Simulation summary

When a Zn atom (neighbours O at 2.03, 2.04, 2.07 and 2.22 Å; H at 1.71 Å; nearest metal Zn at 3.08 Å; 1.71 Å from the defect) at interstitial H (charge -1; as H on metal; nearest metals Zn at 1.7 Å, In at 1.9 Å, Zn at 2.6 Å, Zn at 3.4 Å and Ga at 3.4 Å) in amorphous InGaZnO4 is calculated with LAK on r2SCAN geometries (remark: such values missed their lab check; a learned potential made the glass; usually not the lowest form at this charge), the quadrupole coupling C_Q of ⁶⁷Zn is 10.0 MHz and the field-gradient asymmetry η is 0.52.